First-principles data

α-BeO, interstitial boron atom, net charge +3 e | DFT (PBEsol) | d(B–O) for the 2 closest O atoms 1.48 Å | force constant k of the B–O stretch (2 nearest O atoms) 10.7 eV/Å² | 3rd shortest B–O interatomic distance 1.52 Å | k_stretch(B–O) for the 3rd nearest O 6.8 eV/Å² | distance between B and its 4th closest O neighbour 1.55 Å | bond-stretching force constant k between B and its 4th closest O atom 4.5 eV/Å²